Simulation summary

D022-TiGa3 in No. 139 by PBEsol + Boltzmann transport with electron-phonon scattering (remark: the same calculation in r2SCAN missed its lab check on Hall coefficients for a constant mean free path) => low-field Hall coefficient R0 for H ∥ a at T = 295 K -0.189 ×10⁻¹⁰ m³/C, low-field ordinary Hall coeff. (295 K, B ∥ c, n-type negative) 1.64 ×10⁻¹⁰ m³/C, low-field ordinary Hall constant at 295 K, averaged over field directions (positive if hole-like) 0.422 ×10⁻¹⁰ m³/C, Hall mobility μH limited by electron-phonon scattering (T = 295 K, from orientationally averaged quantities) 3.7 cm²/(V s)
slab model of the antipolar orthorhombic Pbca HfO2 (001) surface (free-standing, 6 cation layers), indexed on a 10.0 × 5.2 × 5.0 Å cell, with 5 H2O taken up on each face per 52 Å² cell by r2SCAN+rVV10 (remark: not checked against measurements; some molecules are loosely bound and turn easily; sensitive to the arrangement of H; the k-mesh can miss a band edge) => energy from the valence band maximum to the vacuum level (average of both surfaces) 6.16 eV, E_vac − E_CBM averaged over both faces 1.40 eV, calculated Eg (counting any surface states) 4.8 eV